Hf₂V₃W₄ intermetallic (Immm, #71) by PET-MAD-S 1.6 (machine-learned potential) => G_H 66.51 GPa, VRH-averaged elastic modulus E 176.5 GPa, maximum phonon frequency at Γ (simulation cell) 285.1 cm⁻¹, ΔE_mix vs. I4/mmm Hf₅W₄ and I4/mmm V₅W₄ 10.80 meV atom⁻¹, Voigt-Reuss-Hill Poisson ratio ν_VRH 0.327, polycrystalline longitudinal elastic wave velocity v_l 4.274 km/s